Calculated properties

formula	space group	method	nearest-neighbour Rh–Ge distance [angstrom]	nearest-neighbour Mn–Ge distance [angstrom]
MnRhGe	Ima2	DFT (r2SCAN)	2.46	2.60